DFT results

Pt2CuIn (P4/mmm), (001) surface, outermost layer CuIn, subsurface 2 Pt and, on the other side, outermost layer 2 Pt, subsurface CuIn by r2SCAN -> surface energy γ̄ (mean of top and bottom surfaces) 1.79 J m⁻², mean direction-averaged surface stress (tensile positive) 2.2 N/m
SrRhPt (Imma), (011) surface, ending in Pt over Sr and, on the other side, ending in Sr over Rh2Pt by r2SCAN -> surface energy γ̄ (mean of top and bottom surfaces) 1.31 J m⁻², mean direction-averaged surface stress (tensile positive) 2.5 N/m
CaIrGe3 (I4mm), (101) surface, ending in half a plane of Ca over Ge by r2SCAN -> surface energy γ̄ (mean of top and bottom surfaces) 0.97 J m⁻², mean direction-averaged surface stress (tensile positive) 0.9 N/m
La5Ni6In11 (Cmmm), (100) surface, outermost layer a half layer of Ni, subsurface 2 Ni and, on the other side, outermost layer a half layer of Ni, subsurface LaIn5 by r2SCAN -> surface energy γ̄ (mean of top and bottom surfaces) 1.05 J m⁻², mean direction-averaged surface stress (tensile positive) 1.2 N/m
MgCdTe2 (Pmc21), (100) surface, ending in CdTe over MgTe and, on the other side, ending in MgTe over CdTe by r2SCAN+rVV10 -> surface energy γ̄ (mean of top and bottom surfaces) 0.39 J m⁻², mean direction-averaged surface stress (tensile positive) 0.3 N/m
TbCo3B2 (P6/mmm), (10-10) surface, outermost layer B, subsurface 2 Co and, on the other side, outermost layer TbCo, subsurface B by r2SCAN -> surface energy γ̄ (mean of top and bottom surfaces) 2.62 J m⁻², mean direction-averaged surface stress (tensile positive) 0.6 N/m
Li23Sr6 (Fm-3m), (100) surface, ending in 4 Li over 4 Li and Sr and, on the other side, ending in Li3Sr4 over 4 Li by r2SCAN -> surface energy γ̄ (mean of top and bottom surfaces) 0.44 J m⁻², mean direction-averaged surface stress (tensile positive) 0.3 N/m
CuNiCr4Se8 (F-43m), (100) surface, outermost layer Cu, subsurface Cr2Se4 and, on the other side, outermost layer Cr2Se4, subsurface Ni by r2SCAN -> surface energy γ̄ (mean of top and bottom surfaces) 0.60 J m⁻², mean direction-averaged surface stress (tensile positive) 0.1 N/m
Co7NiSi16 (Fm-3m), (110) surface, outermost layer Co3NiSi8, subsurface Co4Si8 and, on the other side, outermost layer Co4Si8, subsurface Co3NiSi8 by r2SCAN -> surface energy γ̄ (mean of top and bottom surfaces) 1.92 J m⁻², mean direction-averaged surface stress (tensile positive) 2.4 N/m
Al2Ti7O15 (C2/m), (001) surface, outermost layer O, subsurface 2 O and, on the other side, outermost layer 2 O, subsurface Ti by r2SCAN -> surface energy γ̄ (mean of top and bottom surfaces) 1.09 J m⁻², mean direction-averaged surface stress (tensile positive) 0.9 N/m
MgV8O20 (Pm), (001) surface, outermost layer O, subsurface O and, on the other side, outermost layer O, subsurface O, O and V by r2SCAN+rVV10 -> surface energy γ̄ (mean of top and bottom surfaces) 0.24 J m⁻², energy per unit area to cleave the crystal 29.4 meV/Å^2, mean direction-averaged surface stress (tensile positive) 0.3 N/m
CsCl-type GdCu, (100) surface, outermost layer Gd, subsurface Cu and, on the other side, outermost layer Cu, subsurface Gd by r2SCAN -> surface energy γ̄ (mean of top and bottom surfaces) 1.45 J m⁻², mean direction-averaged surface stress (tensile positive) 0.5 N/m
MnAlSi (I4mm), (101) surface, outermost layer a half layer of Si, subsurface Mn and, on the other side, outermost layer a half layer of Si, subsurface Al by r2SCAN -> surface energy γ̄ (mean of top and bottom surfaces) 2.75 J m⁻², mean direction-averaged surface stress (tensile positive) 1.4 N/m
YCo4B (P6/mmm), (0001) surface, outermost layer YCo2, subsurface 3 Co and, on the other side, outermost layer 3 Co, subsurface YB2 by r2SCAN -> surface energy γ̄ (mean of top and bottom surfaces) 2.16 J m⁻², mean direction-averaged surface stress (tensile positive) 0.6 N/m
GdRu2Al10 (Cmcm), (001) surface, outermost layer Al, subsurface Al and Ru2Al2 and, on the other side, outermost layer GdAl4, subsurface Al by r2SCAN -> surface energy γ̄ (mean of top and bottom surfaces) 1.40 J m⁻², mean direction-averaged surface stress (tensile positive) 2.0 N/m
Pd5SnAs (P4/mmm), (100) surface, outermost layer Pd3As, subsurface Pd2Sn and, on the other side, outermost layer Pd2Sn, subsurface Pd3As by r2SCAN -> surface energy γ̄ (mean of top and bottom surfaces) 1.20 J m⁻², mean direction-averaged surface stress (tensile positive) 1.1 N/m
HoRh2Si2 (I4/mmm), (001) surface, ending in Ho over Si and, on the other side, ending in Si over 2 Rh by r2SCAN -> surface energy γ̄ (mean of top and bottom surfaces) 1.71 J m⁻², mean direction-averaged surface stress (tensile positive) -0.1 N/m
chalcopyrite GaSb0.5As0.5, (101) surface, outermost layer Sb, subsurface Ga and, on the other side, outermost layer Ga, subsurface As by r2SCAN+rVV10 -> surface energy γ̄ (mean of top and bottom surfaces) 1.07 J m⁻², mean direction-averaged surface stress (tensile positive) 1.4 N/m
Eu5Sn3H (I4/mcm), (001) surface, outermost layer a half layer of SnH, subsurface 2 Eu by r2SCAN -> surface energy γ̄ (mean of top and bottom surfaces) 0.88 J m⁻², mean direction-averaged surface stress (tensile positive) -0.3 N/m
Cu6GaO8 (Fm-3m), (111) surface, ending in O over 3 Cu and, on the other side, ending in 3 O over Cu3Ga by r2SCAN -> surface energy γ̄ (mean of top and bottom surfaces) 0.89 J m⁻², mean direction-averaged surface stress (tensile positive) 3.3 N/m
LuNiGa4 (Cmcm), (010) surface, ending in 2 Ga over Ga and, on the other side, ending in Ga over Lu by r2SCAN -> surface energy γ̄ (mean of top and bottom surfaces) 1.30 J m⁻², mean direction-averaged surface stress (tensile positive) 1.4 N/m
kappa-phase Zr9Mo4O3, (11-20) surface, outermost layer a half layer of Zr, subsurface 2 Zr and, on the other side, outermost layer a half layer of Zr, subsurface Mo by r2SCAN -> surface energy γ̄ (mean of top and bottom surfaces) 2.08 J m⁻², mean direction-averaged surface stress (tensile positive) 1.9 N/m
YZn5 (P6/mmm), (10-11) surface, outermost layer YZn2, subsurface Zn and, on the other side, outermost layer Zn, subsurface Zn and Zn by r2SCAN -> surface energy γ̄ (mean of top and bottom surfaces) 1.36 J m⁻², mean direction-averaged surface stress (tensile positive) 1.5 N/m
λ-MoFe2, (0001) surface, outermost layer Mo, subsurface Fe and, on the other side, outermost layer 3 Fe, subsurface Mo by r2SCAN -> surface energy γ̄ (mean of top and bottom surfaces) 2.74 J m⁻², mean direction-averaged surface stress (tensile positive) 2.4 N/m
Cr4As3 (Cm), (100) surface, outermost layer Cr, subsurface As, Cr and As by r2SCAN -> surface energy γ̄ (mean of top and bottom surfaces) 1.20 J m⁻², mean direction-averaged surface stress (tensile positive) 0.8 N/m
Sr4Mn3Ge3O15 (P63/m), (0001) surface, outermost layer MnO2 (out of Mn3O6), subsurface Sr4Ge3O9 and, on the other side, outermost layer Mn2O4 (out of Mn3O6), subsurface Sr4Ge3O9 by r2SCAN -> surface energy γ̄ (mean of top and bottom surfaces) 1.07 J m⁻², mean direction-averaged surface stress (tensile positive) 1.3 N/m
CdSnGeAsP (P1), (001) surface, outermost layer a half layer of Cd, subsurface SnAs and, on the other side, outermost layer a half layer of Cd, subsurface GeP by r2SCAN -> surface energy γ̄ (mean of top and bottom surfaces) 0.57 J m⁻², mean direction-averaged surface stress (tensile positive) -0.3 N/m
CaCu2O4 (I41/a), (211) surface, ending in Cu over O and, on the other side, ending in O over CaO by r2SCAN -> surface energy γ̄ (mean of top and bottom surfaces) 1.42 J m⁻², mean direction-averaged surface stress (tensile positive) 1.0 N/m
Hf4NbC5 (R-3m), (10-11) surface, outermost layer Hf, subsurface C, Hf, C and Hf and, on the other side, outermost layer Hf, subsurface C, C and Nb by r2SCAN -> surface energy γ̄ (mean of top and bottom surfaces) 3.88 J m⁻², mean direction-averaged surface stress (tensile positive) -0.3 N/m
Ni7Ge4 (Imm2), (103) surface, outermost layer Ge, subsurface Ni7Ge3 and, on the other side, outermost layer Ni7Ge3, subsurface Ge by r2SCAN -> surface energy γ̄ (mean of top and bottom surfaces) 1.45 J m⁻², mean direction-averaged surface stress (tensile positive) 3.2 N/m
yttrium palladium borocarbide (YPd2B2C) (I4/mmm), (101) surface, outermost layer Pd, subsurface B and, on the other side, outermost layer Y, subsurface Pd by r2SCAN -> surface energy γ̄ (mean of top and bottom surfaces) 1.83 J m⁻², mean direction-averaged surface stress (tensile positive) 1.3 N/m
Y3Cu4Ge4 (Immm), (001) surface, outermost layer a half layer of Y, subsurface 2 Cu and, on the other side, outermost layer a half layer of Y, subsurface YGe2 by r2SCAN -> surface energy γ̄ (mean of top and bottom surfaces) 1.50 J m⁻², mean direction-averaged surface stress (tensile positive) 0.8 N/m